{"formula": "AbA/BaB/AcA/CbC/BcB-stacked 5-layer WSe2", "case": "site letters run upward through the stack, cations lowercase and anions uppercase", "xc": "rev-vdW-DF2", "remark": "not checked against measurements", "spacing between the facing atomic planes of layers 1 and 2 (from the bottom) [Å]": 3.178, "spacing between the facing atomic planes of layers 2 and 3 (from the bottom) [Å]": 3.187, "spacing between the facing atomic planes of layers 3 and 4 (from the bottom) [Å]": 3.185, "spacing between the facing atomic planes of layers 4 and 5 (from the bottom) [Å]": 3.177}
{"formula": "gas-phase ion-pair formation e⁻ + SnMe2I → SnMe2⁺ + I⁻ + e⁻", "xc": "r2SCAN-D4//ωB97X-D3(BJ)", "remark": "not checked against measurements", "thermochemical threshold energy at 0 K [eV]": 6.57}
{"formula": "reactant complex of the gas-phase reaction HfCl4 + cyclo[NHSiH2NHSiH2] → Hf(cyclo[NSiH2NHSiH2])Cl3 + HCl", "case": "singlet; second reactant: a molecular model of a silazane ring of two Si; surface modeled: silicon nitride", "xc": "ωB97X-D3(BJ)", "H-Cl distance (bond that the reaction forms) [Å]": 3.00, "H-Cl Mayer bond order (bond that the reaction forms)": 0.00}
{"formula": "clean (110) facet of W", "case": "MoOCl4 adsorbed on a full inhibitor layer of butanethiol (bound by BuSH → C4H9* + S* + ½ H2; 2.7 per nm²), less one molecule per cell,, surface cell area 1.48 nm², p = 10 Pa", "xc": "transition-state theory on rev-vdW-DF2//r2SCAN+rVV10", "remark": "not checked against measurements; with estimated vibrations", "log10 of the equilibrium fractional coverage by the intact molecule, ignoring reactions (400 °C)": 0.0}
{"formula": "amorphous multicomponent oxide with In, Ga and Zn cations in a mole ratio of 1:3:2", "case": "In atom (neighbours O at 2.08, 2.11, 2.11, 2.15 and 2.20 Å; nearest metal In at 3.21 Å), quenched, defect-free, sample ID 7", "xc": "DFT-r2SCAN", "remark": "not checked against measurements; a learned potential made the glass", "initial-state In 1s binding-energy shift (relative to its element's mean in the defect-free film) [eV]": -0.45}
{"formula": "amorphous GaZnO_x (Ga/Zn = 1/1)", "case": "O atom (bonded to 1 Ga and 2 Zn; 3.03 Å from the defect) at an O vacancy (charge +2; the missing O was bonded to 2 Ga and 2 Zn; nearest metals Ga at 2.5 Å, Zn at 2.6 Å, Zn at 3.0 Å, Ga at 3.1 Å and Zn at 3.1 Å)", "xc": "HSE06 on r2SCAN geometries", "remark": "such values missed their lab check; a learned potential made the glass", "quadrupole coupling C_Q of ¹⁷O [MHz]": 5.40}
{"formula": "amorphous SiO2 (densified) containing one interstitial Na atom", "case": "q = +1, ensemble mean over amorphous models, lowest-energy site in each", "xc": "DFT-r2SCAN", "remark": "the glass is a bond-switching model", "Bader charge of Na [e]": 0.91, "net spin moment [μB]": 0}
{"formula": "amorphous form of InGaZnO4", "case": "In atom (bonded to 5 O at 2.09 to 2.24 Å), quenched, defect-free, sample ID 2", "xc": "r2SCAN with semicore states", "remark": "such values missed their lab check, which had only other elements; a learned potential made the glass", "quadrupole coupling C_Q of ¹¹⁵In [MHz]": -214}
{"formula": "Ge(110) capped by a monolayer of H, one on each topmost Ge", "case": "etch step (*Ge)GeF3 + HF(g) + NH3(g) → *GeH + GeF4(g) + NH3(g) (HF breaking the last Ge-Ge back bond, with NH3 as the proton's relay; once the site has reacted with 2 HF), 1.36 nm² surface cell", "xc": "RPBE//r2SCAN+rVV10", "remark": "r2SCAN+rVV10 missed its lab check on barriers; a higher saddle may lie on the way; a lower path may exist; the saddle covers only a later part of the step; the saddle covers only part of the step", "reverse barrier (from the adsorbed products) [eV]": 0.53}
{"formula": "tetragonal (P42/nmc) ZrO2 with Ge on 3.12% of the cation sites and uncompensated vacancies on 1.56% of the O sites", "case": "stress-free, one quasi-random Zr31GeO63 cell", "xc": "r2SCAN+rVV10", "remark": "this method missed its lab check", "energy relative to the polar Pca21 phase [meV per formula unit]": 6.7}
{"formula": "wurtzite ZnO", "sg": "P63mc", "case": "interstitial Cl", "xc": "r2SCAN with HSE06 band edges", "remark": "a lower state may be missing; a charge may not be stable; the host's gap may be too narrow", "transition level above valence band (+1/0) [eV]": 1.83, "transition level below conduction band (+1/0) [eV]": 0.72, "transition level above valence band (0/-1) [eV]": 1.99, "transition level below conduction band (0/-1) [eV]": 0.55}
{"formula": "vacancy on an O site in a stack of amorphous Al2O3 with TiN(001) electrodes on both sides", "case": "interface 2, a-Al2O3 side, 3.5 Å from the electrode's surface plane, site bonded to 3 Al, 8.6×10¹³ /cm²", "xc": "DFT-r2SCAN", "remark": "one site in one model; another form of the defect shifts it differently; only its sign was checked against measurements", "shift of the electron barrier (positive if the effective work function rises) [eV]": -0.05}
{"formula": "non-polar orthorhombic (Pbcn) HfO2 with In on 3.12% of the cation sites and Nb on 3.12% of the cation sites", "case": "stress-free, one quasi-random Hf30InNbO64 cell", "xc": "DFT-r2SCAN", "remark": "not checked against measurements", "shortest edge of the pseudocubic cell [Å]": 4.902, "middle edge of the pseudocubic cell [Å]": 5.220, "longest edge of the pseudocubic cell [Å]": 5.742}
{"formula": "two-atom system of uncharged Ca and Ag in free space", "case": "vs. E_cm, classical scattering on the repulsive part of V(r), lowest state found", "xc": "scalar-relativistic CCSD(T)", "remark": "not checked against measurements", "momentum-transfer cross section (at 100 eV) [Å²]": 4.10, "momentum-transfer cross section (at 300 eV) [Å²]": 2.50, "momentum-transfer cross section (at 1000 eV) [Å²]": 1.36, "momentum-transfer cross section (at 3000 eV) [Å²]": 0.684}
{"formula": "amorphous multicomponent oxide with In, Ga and Zn cations in a mole ratio of 2:1:1", "case": "O atom (bonded to 1 In and 2 Ga; 3.28 Å from the defect) at an O vacancy holding one H (charge +1; as H on metal; the missing O was bonded to 2 Ga and 1 Zn; nearest metals Ga at 1.9 Å, Zn at 1.9 Å, Ga at 2.4 Å, Ga at 2.4 Å and Ga at 3.4 Å)", "xc": "HSE06 on r2SCAN geometries", "remark": "such values missed their lab check; a learned potential made the glass", "quadrupole coupling C_Q of ¹⁷O [MHz]": 4.17}
{"formula": "aqueous-phase hydrolysis of the Si-O linkage by water in the Si(OH)F2-OSiH3 cluster representing SiO2", "case": "in neat water with 3 additional explicit waters, associative route", "xc": "ωB97M-V/SMD//B3LYP-D4", "remark": "this method missed its lab check", "Gibbs energy of the fourth transition state relative to the separated reactants (Si-O breaks, 25 °C) [kJ/mol]": 41.1, "Gibbs energy of the product complex relative to the separated reactants (25 °C) [kJ/mol]": 18.8}
{"formula": "amorphous multicomponent oxide with In, Ga and Zn cations in a mole ratio of 4:1:1", "case": "In atom (neighbours O at 2.02, 2.11 and 2.21 Å; H at 1.75 Å; nearest metal In at 3.19 Å; 1.75 Å from the defect) at an O vacancy holding one H (charge -1; as H on metal; the missing O was bonded to 3 In and 1 Ga; nearest metals In at 2.2 Å, In at 2.2 Å, Ga at 2.6 Å, In at 2.9 Å and In at 3.0 Å)", "xc": "LAK on r2SCAN geometries", "remark": "such values missed their lab check, which had only other elements; a learned potential made the glass; metals trap two of the electrons, and in HSE06 such forms are almost never as stable as charge +1; includes a lasting rearrangement of the glass", "quadrupole coupling C_Q of ¹¹⁵In [MHz]": -382, "field-gradient asymmetry η": 0.77}
{"formula": "COH* dissociation into OH* and C* on the Si-terminated NiSi2(111) surface", "xc": "harmonic transition-state theory on r2SCAN+rVV10//rev-vdW-DF2", "remark": "the same calculation in rev-vdW-DF2 missed its lab check on barriers", "log10 of the forward rate constant in s⁻¹ (200 °C)": 6.4, "log10 of the forward rate constant in s⁻¹ (300 °C)": 7.6, "log10 of the forward rate constant in s⁻¹ (400 °C)": 8.4, "log10 of the backward rate constant in s⁻¹ (300 °C, per site at unit coverages)": -0.4}
{"formula": "alpha-Al2O3", "sg": "R-3c", "case": "Cl on O's site next to interstitial O, in its lowest form at each charge", "xc": "DD-r2SCAN", "remark": "not checked against measurements", "relaxation volume (charge -1, Fermi level at the valence band top) [Å³]": 21.3, "relaxation volume (charge -1, Fermi level at the conduction band bottom) [Å³]": 13.2, "slope of the formation energy with tensile biaxial strain in the (001) plane (charge -1, Fermi level at the valence band top) [meV/%]": -712, "slope of the formation energy with tensile strain under uniaxial stress along [100] (charge -1, Fermi level at the valence band top, minimum over orientations) [meV/%]": -256, "slope of the formation energy with tensile strain under uniaxial stress along [100] (charge -1, Fermi level at the valence band top, maximum over orientations) [meV/%]": -244}
{"formula": "wurtzite Al0.75Sc0.25N doped with 8.33% Ga on the cation sites", "case": "(0001) film, biaxial strain ε = -2%, one quasi-random cation arrangement in an Al32Sc12Ga4N48 cell", "xc": "DFT (LDA)", "remark": "not checked against measurements", "static permittivity perpendicular to c (at fixed strain)": 9.35, "static permittivity along c (at fixed strain)": 11.43}
{"formula": "Al2Sc", "sg": "Fd-3m", "case": "Cl_Sc center", "xc": "DFT-PBEsol", "remark": "not checked against measurements", "formation energy relative to that of Cl's most stable site (extreme Al-rich limit, where a native defect costs no energy) [eV]": 0.00, "formation energy relative to that of Cl's most stable site (extreme Sc-rich limit, where a native defect costs no energy) [eV]": 1.84, "formation energy relative to that of Cl's most stable site (chemical potentials midway between their two extremes) [eV]": 0.41}
{"formula": "CuMg4Y", "sg": "Cmmm", "case": "geometry optimized at the r²SCAN level, axis convention c < a < b", "xc": "HSE06 + Boltzmann transport with a constant mean free path", "remark": "not checked against measurements", "transverse orbital magnetoresistance Δρ/ρ (averaged over three axes, with field times mean free path at 100 T nm) [%]": 8.3, "transverse orbital magnetoresistance Δρ/ρ (averaged over three axes, with field times mean free path at 1000 T nm) [%]": 110, "longitudinal orbital magnetoresistance Δρ/ρ (averaged over three axes, with field times mean free path at 100 T nm) [%]": 4.3, "longitudinal orbital magnetoresistance Δρ/ρ (averaged over three axes, with field times mean free path at 1000 T nm) [%]": 38}
{"formula": "ionization of [Mn(H2O)6]²⁺ in water to H⁺ and the conjugate base [Mn(OH)(H2O)5]⁺", "xc": "LC-ωPBE-D3(BJ)/SMD//B3LYP-D4 with no outer waters and a literature proton hydration energy", "remark": "the same calculation in ωB97M-V/SMD missed its lab check; the method's mean absolute error on like measurements is 4.1 log units", "pKa at 25 °C": 11.1}
{"formula": "Ba- and Ta-codoped o-ZrO2 (Pca2₁), Ba at 3.12% and Ta at 6.25% of the cation sublattice", "case": "zero pressure, one Zr29Ta2BaO64 SQS", "xc": "DFT-r2SCAN", "remark": "not checked against measurements", "Hill bulk modulus [GPa]": 187, "Hill shear modulus [GPa]": 98}
{"formula": "clean C54 TiSi2(001) surface", "case": "Si atom (bonded to 3 Cl and Si) of intact adsorbed Si2Cl6, θ = 0.64 nm⁻²", "xc": "RPBE ΔSCF on r2SCAN+rVV10 geometries", "remark": "not checked against measurements; the thin slab distorts; the surface is metastable, as it has a lower form; partly dissociated, with a bond stretched by over 18%; at best metastable, as a reacted form is lower; a bond of the surface opens", "core-level Si 2p3/2 binding-energy shift (relative to Si bonded to 3 Cl and Si in gaseous Si2Cl6, after adding the adsorbate-free surface's work function) [eV]": -3.20}
{"formula": "clean (110) facet of Mo", "case": "reaction MoCl5 → MoCl4* + Cl* at a full inhibitor layer of diethyl disulfide (bound by Et2S2 → 2 C2H5S*; 2.6 per nm²), less one molecule per cell,, 1.54 nm² supercell", "xc": "optB88-vdW//r2SCAN+rVV10", "remark": "not checked against measurements; the inhibitors move aside, over an unknown barrier", "reaction energy (from the separated reactants to the adsorbed products) [eV]": -6.25}
{"formula": "amorphous InGaO_x (In/Ga = 1/1)", "case": "Ga atom (bonded to 4 O at 1.85 to 1.88 Å), quenched, defect-free, sample ID 3", "xc": "HSE06 on r2SCAN geometries", "remark": "such values missed their lab check; a learned potential made the glass", "quadrupole coupling C_Q of ⁷¹Ga [MHz]": 11.6}
{"formula": "gallium nitride", "sg": "P63mc", "case": "Si_N at the inversion domain boundary with the IDB* structure on the (10-10) plane, net charge -1 e", "xc": "HSE06 on r2SCAN geometries", "remark": "not checked against measurements", "segregation energy (on the site nearest the fault plane, negative if bound) [eV]": 0.280, "segregation energy (on the lowest site near the fault, negative if bound) [eV]": -0.013}
{"formula": "H-elimination step cyclo[C(CH3)CH2CH2CH2CH]* → cyclo[C(CH3)CH2CH2CHCH]* + H* on an Ir(111) slab", "xc": "harmonic transition-state theory on optB88-vdW//rev-vdW-DF2", "remark": "the same calculation in rev-vdW-DF2 missed its lab check on barriers", "log10 of the forward rate constant in s⁻¹ (200 °C)": 8.3, "log10 of the forward rate constant in s⁻¹ (300 °C)": 9.2, "log10 of the forward rate constant in s⁻¹ (400 °C)": 9.8, "log10 of the backward rate constant in s⁻¹ (300 °C, per site at unit coverages)": 5.7, "log10 of the reaction probability per collision from the gas (300 °C)": 0.0}
{"formula": "H-passivated Si(100)-2×1 with each dimer atom bonded to one H", "case": "dichlorobis(cyclopentadienyl)hafnium adsorbed, 1.18 nm² supercell", "xc": "r2SCAN+rVV10", "shortest distance from the molecule's Hf to the surface's H [Å]": 3.34}
{"formula": "PH3⁺ formation by elimination of neutral GaCl2 from gas-phase GaCl2(PH3)⁺", "xc": "ωB97M-V//ωB97X-D3(BJ)", "remark": "not checked against measurements", "dissociation energy at 0 K [eV]": 3.53}
{"formula": "nickel monosilicide", "sg": "Pnma", "case": "Mg_Ni center", "xc": "optB86b-vdW on r2SCAN geometries", "remark": "not checked against measurements", "solution energy (against bulk Mg and bulk Ni) [eV]": 2.64}